diamond cubic Si in Fd-3m, oxygen–nitrogen complex (O_i–N_i), charge 0, spin 1/2, about Cs symmetry, nucleus: Si with 4 Si at 2.37 to 2.43 Å, 3.3 Å from the atom with the most spin
functional: HSE06
remark: this charge is never the stable one; the isotropic part lacks core polarization
smallest-magnitude principal value of the ²⁹Si hyperfine tensor: -52.1 MHz
median-magnitude eigenvalue of A(²⁹Si): -59.8 MHz
²⁹Si A-tensor eigenvalue of greatest magnitude: -62.9 MHz